Computed values

CsMgCuSe2 (Cmme) / HSE06 (remark: doubtful: it includes the strain energy of another functional's geometry) / energy of formation -1.12 eV per atom
Ba₃GaPd₃Si₂Zn₃ (Cm, No. 8) / vdW-DF-cx / energy of formation -0.49 eV per atom
MgLa2Zn (Fm-3m) / HSE06 / energy of formation -0.23 eV per atom
Ga₅PtZr₃ (P6̄2m, No. 189) / PBEsol / energy of formation -0.71 eV per atom